- m-Hf0.5Zr0.5O2 (100) slab in vacuum (P21/c, 6 cation layers), alternating Hf and Zr planes, -1.5% biaxial strain, clean surfaces: r2SCAN+rVV10 (remark: not checked against measurements) average bond length of 2-fold coordinated surface O 1.97 angstrom, mean net Bader charge of surface O coordinated to 2 metal atoms -1.22 e, average bond length of 4-fold coordinated surface O 2.22 angstrom, mean net Bader charge of surface O coordinated to 4 metal atoms -1.38 e